First-principles data

the second transition state in the aqueous cleavage of the Ge-Ge bond of GeH2-Ge on an edge of a ten-atom cage cut from germanium and capped with H, as on a (100) face (a cluster model of germanium) by OH⁻, 3 further explicit waters, etchant at 1 mol/L, direct path with no adduct; at this point: H transfer; ωB97M-V/SMD//B3LYP-D4; q_IAO(central Ge) 0.69 e; q_IAO(leaving Ge) -0.12 e